First-principles data

When a (1 0 0) slab of Cu3Pd (No. 139) (7.4 Å slab) is calculated with r2SCAN+SOC, the average DOS within approximately ±0.2 eV of the Fermi level is 0.329 states/eV per atom.